Calculated properties

amorphous InGaZnO4 of low density (5.24 g/cm³), O atom (neighbours Ga at 1.75 Å (which has 4 O), Zn at 1.90 Å (4 O), In at 2.16 Å (4 O); 3.3 Å from the defect) at an O vacancy holding one H (charge -1; as H on metal; the missing O was bonded to 2 In and 2 Zn; nearest metals In at 1.7 Å, Zn at 1.8 Å, In at 2.1 Å, Zn at 2.3 Å and Ga at 3.4 Å) / r2SCAN ΔSCF (remark: not checked against measurements; a learned potential made the glass; it may ionize in a larger cell; metals trap two of the electrons, and in HSE06 such forms are almost never as stable as charge +1; without the cell's charged background, about 0.2 eV higher per unit of positive charge) / O 1s XPS binding energy shift vs. the mean over O atoms in the defect-free film -0.47 eV
gaseous Rh(allyl)3, name: tris(allyl)rhodium / ωB97M-V//ωB97X-D3(BJ) / C 2p contribution to the orbital from which the electron is removed in vertical ionisation 89 % / Rh 4d contribution to the orbital from which the electron is removed in vertical ionisation 6 % / root-mean-square (RMS) radius of the orbital from which the electron is removed in vertical ionization 2.3 angstrom
the gas-phase dissociative electron attachment e⁻ + BMe2(NMe2) → BMe(NMe2) + CH3⁻ / r2SCAN-D4//ωB97X-D3(BJ) (remark: not checked against measurements) / reaction threshold energy from thermochemistry at 0 K 4.10 eV
amorphous Al2O3 with 7.2 OH per nm², reaction O-H* + Ru(tmm)(CO)3 → O-Ru(CO)3(tmm·H)* (Ru(tmm)(CO)3 = tricarbonyl(trimethylenemethane)ruthenium), 1.11 nm² cell / r2SCAN+rVV10 (remark: not checked against measurements; one patch of a glass that a learned potential made; the slab has a lower form) / adsorbed-product state energy with respect to the isolated reactants -0.45 eV
(001)-oriented SrVO$_{3}$/P4mm-BaTiO$_{3}$/SrVO$_{3}$ heterostructure with VO$_{2}$-terminated electrodes under short-circuit boundary conditions, 17 cation planes thick, ending in BaO, cubic perovskite SrVO3 strained to fit the film, abrupt single-domain model, planes counted from the interface that the polarization points away from / r2SCAN+rVV10 (remark: not checked against measurements) / cation–anion polar displacement along the film normal in cation plane 1 0.11 angstrom / cation–anion polar displacement along the film normal in cation plane 2 0.11 angstrom / cation–anion polar displacement along the film normal in cation plane 3 0.09 angstrom / cation–anion polar displacement along the film normal in cation plane 4 0.11 angstrom / cation–anion polar displacement along the film normal in cation plane 5 0.09 angstrom / cation–anion polar displacement along the film normal in cation plane 6 0.11 angstrom
CH$_{3}$-terminated amorphous SiO$_{2}$ (4.1 Si-CH$_{3}$ nm⁻²), C atom (bonded to 3 H and O; C-O 1.42 Å; one of 2 alike) of intact adsorbed Hf(OMe)4, surface coverage 0.69 nm⁻² / PBEsol ΔSCF on r2SCAN+rVV10 geometries (remark: not checked against measurements; one small patch, and a learned potential made the glass) / shift in carbon 1s binding energy from that of C bonded to 3 H and O in vapor-phase hafnium tetramethoxide -1.31 eV
W(110) with 0.9 Cl per nm² on its terrace, etch step *WCl + *Cl → WCl2(g) (the W is an adatom, and takes Cl from the terrace), 1.13 nm² cell / r2SCAN+rVV10 (remark: the open-shell product is less sure) / zero-point correction to the reaction energy to the separated products -0.04 eV
a-HfO$_{2}$ slab with 6.7 surface OH per nm², (cyclopentadienyl)tris(dimethylamido)hafnium adsorbed on a full inhibitor layer of ethanol (bound by EtOH + OH* → C2H5O* + H2O; 5.9 per nm²), less one molecule per cell,, 1.19 nm² supercell / rev-vdW-DF2//r2SCAN+rVV10 (remark: not checked against measurements; one patch of a glass that a learned potential made) / molecular E$_{ads}$, negative for exothermic adsorption -0.79 eV
La-substituted Al$_{0.67}$Sc$_{0.33}$N in the zinc blende structure, with a La cation site fraction of 12.5%, unstressed, disorder represented by a single Al$_{26}$Sc$_{16}$La$_{6}$N$_{48}$ quasirandom cell / r2SCAN+rVV10 (remark: not checked against measurements) / energy relative to the wurtzite phase 120.8 meV per formula unit
NiHCl(ads) → NiCl(ads) + H(ads) on NiAl(110) with mixed Al/Ni termination / harmonic transition-state theory on r2SCAN+rVV10//rev-vdW-DF2 (remark: the same calculation in rev-vdW-DF2 missed its lab check on barriers) / log10(k$_{1}$/s⁻¹), forward step, T = 200 °C 10.1 / log10(k$_{1}$/s⁻¹), forward step, T = 300 °C 10.7 / log10(k$_{1}$/s⁻¹), forward step, T = 400 °C 11.1 / log10 of the reverse rate constant in s⁻¹ at 300 °C, per site at unit coverages 11.4
reaction Rh(EtCp)(chd)(g) + 9/4 CH3CH2OH(g) → Rh(s) + 9/4 CH2CO(g) + 13/2 C2H4(g), chd: 1,3-cyclohexadiene / CCSD(T) with measured sublimation enthalpies / reaction enthalpy at 298 K 6.08 eV
Lu-doped layered hexagonal Al$_{0.67}$Sc$_{0.33}$N (12.5% of cation sites, layers held flat), unstressed, disorder represented by a single Al$_{26}$Sc$_{16}$Lu$_{6}$N$_{48}$ quasirandom cell / HSE06 on r2SCAN+rVV10 geometries (remark: not checked against measurements) / valence band edge relative to the wurtzite VBM, with levels aligned at the anions 1.23 eV / ΔE$_{c}$ relative to wurtzite (anion-aligned) -0.77 eV
bare ruthenium(0001), reaction Ru(EtCp)2 → C14H17Ru* + H* (by C-H scission; Ru(EtCp)2 = bis(ethylcyclopentadienyl)ruthenium) at a full inhibitor layer of benzotriazole (bound by benzotriazole → C6H5N3*; 1.9 per nm²), 1.57 nm² surface unit cell, gas-phase pressure of 10 Pa / transition-state theory on rev-vdW-DF2//r2SCAN+rVV10 (remark: not checked against measurements; assumes that the H is carried off; with estimated vibrations) / log₁₀ of the net reaction rate per surface site (s⁻¹) at 150 °C, side reactions ignored 4.2 / log₁₀ of the net reaction rate per surface site (s⁻¹) at 250 °C, side reactions ignored 3.9 / log₁₀ of the net reaction rate per surface site (s⁻¹) at 350 °C, side reactions ignored 3.3
amorphous SiBCN with 8% H (modelled as Si28B24N54C8H10), reaction B-N + H2 → B-H + H-N of one molecule with one B-N bond, mean over 3 typical bonds / r2SCAN+rVV10 (remark: barely checked against measurements; the glass is a bond-switching model; this glass's gap and easiest reactions may be those of defects; probably about 0.2 eV too low, to judge by coupled cluster on molecules; at some sites the attacked bond doesn't fully break) / saddle-point energy (isolated molecule + pristine glass taken as zero) 1.83 eV / E$_{a}$ (from the molecule's lowest state next to the bond) 1.98 eV
ligand-exchange pathway from WF$_{6}$ + SiH$_{2}$Cl$_{2}$ to WClF$_{5}$ + SiH$_{2}$ClF in the gas phase / ωB97M-V//ωB97X-D3(BJ) (remark: not checked against measurements) / Δ‡H at 298 K (singlet PES, referenced to separated reactants) 118.3 kJ/mol
bare molybdenum(110), reaction MoO2Cl2 → MoO2Cl* + Cl* at a full inhibitor layer of N,N-dimethylaniline (bound by PhNMe2 → C8H10N* + ½ H2; 2.0 per nm²), less one molecule per cell,, 1.54 nm² surface unit cell, gas-phase pressure of 10 Pa / transition-state theory on r2SCAN+rVV10 (remark: not checked against measurements; a lower path may exist; from a constrained structure, not a true saddle; its electronic state is in doubt; the top may be a constrained point on the way into the layer; with estimated vibrations) / log₁₀ of the net reaction rate per surface site (s⁻¹) at 250 °C, side reactions ignored -24.1 / log₁₀ of the net reaction rate per surface site (s⁻¹) at 400 °C, side reactions ignored -15.6 / log₁₀ of the net reaction rate per surface site (s⁻¹) at 550 °C, side reactions ignored -10.3